DFT results

Crystal  Space group  Method  Result
tetragonal Sc$_3$Cu$_2$In  P4/mmm  r2SCAN meta-GGA  copper electric field gradient (V$_{zz}$) 1.19 ×10²¹ V/m²; Cu quadrupolar asymmetry parameter η$_Q$ 0.00; magnitude of the Cu quadrupole coupling constant 6.35 MHz; maximum copper nuclear quadrupole resonance (NQR) frequency 3.18 MHz; indium electric field gradient (V$_{zz}$) -7.17 ×10²¹ V/m²; In quadrupolar asymmetry parameter η$_Q$ 0.00
rhombohedral NiTi$_4$S$_8$  R$\bar{3}$m  r2SCAN meta-GGA  nickel electric field gradient (V$_{zz}$) -3.01 ×10²¹ V/m²; Ni quadrupolar asymmetry parameter η$_Q$ 0.00; magnitude of the Ni quadrupole coupling constant 11.8 MHz; maximum nickel nuclear quadrupole resonance (NQR) frequency 5.90 MHz